Calculated properties

Calculations on LiZn$_{2}$AlSe$_{4}$ (space group I$\bar{4}$) with DFT (PBEsol) yield a calculated smallest direct gap of 1.950 eV.

Calculations on Pd$_{3}$RuSi$_{8}$ (space group Pm$\bar{3}$m) with HSE06 hybrid DFT (remark: doubtful) yield an average DOS within approximately ±0.4 eV of the Fermi level of 0.179 states/eV per atom.

With DFT (PBEsol), we obtain for Ag$_{2}$HgSiTeSe$_{3}$ (space group Pmn2$_{1}$) a Γ-point frequency of the computational cell's topmost phonon branch of 405.0 1/cm and an Ag$_{2}$HgSiTe$_{4}$–Ag$_{2}$HgSiSe$_{4}$ mixing energy (Pmn21 endmembers as reference) of 12.07 meV atom⁻¹.

With r2SCAN meta-GGA, we obtain for Y$_{2}$ScInN$_{4}$ (space group Cmmm) (uniaxially strained by -1% along [010]) a frequency of the lowest Γ-point optical mode (negative values denote imaginary frequencies) of 94.96 1/cm.